First-principles data

At the DD-RSH-CAM level, an Au interstitial (Au_i) in cubic Al8SbAs7 in F-43m, no. 216 (ordered phase of the alloy) shows a distance from the Au atom to its nearest neighbour, Al (charge +1) of 2.52 Å and a distance from the Au atom to its nearest neighbour, Al (charge -1) of 2.52 Å.

At the HSE06-D3//r²SCAN+rVV10 level, hexafluorobutadiene adsorbed on GaN(0001), with OH on three in four of the top Ga atoms and H2O on the rest (coverage 0.95 per nm², reacted: split into C4H2OF5 (with H2O from the surface, on O) and F (on Ga), 1 C-F bond opened) (remark: not checked against measurements; the slab has an unscreened polarization field; the surface is metastable, as it has a lower form; other products may be lower) shows a reactive adsorption energy from the gas (negative if exothermic) of -2.72 eV.

At the r²SCAN ΔSCF level, Al on In's site next to Hf on In's site in bixbyite In2O3 in Ia-3 (charge +1, on the In site with 6 O at 2.18 Å and the In site with 6 O at 2.13 to 2.23 Å, atom: Hf with 6 O at 2.05 to 2.18 Å, part of the defect) (remark: such values missed their lab check, which had only other elements; the frozen core may make Hf's shifts 10 to 20% too large) shows a core-level Hf 4f binding-energy shift (relative to Hf on In's site at charge +1) of -0.02 eV, an initial-state part of the Hf 4f shift (relative to Hf on In's site at charge +1) of -0.01 eV and a final-state (screening) part of the Hf 4f shift (relative to Hf on In's site at charge +1) of -0.01 eV.

According to PBEsol on HSE06 geometries, a N–S defect pair (N_O–S_O) in wurtzite ZnO in P63mc, no. 186 (charge +2, spin 1/2, about C1 symmetry, nucleus: Zn with 3 O at 1.91 to 1.95 Å and 1 S at 2.38 Å, 3.3 Å from the atom with the most spin) has a quadrupole coupling eQVzz/h of ⁶⁷Zn of 34.5 MHz and a net spin on the atom (in its Voronoi cell) of 0.029 electrons.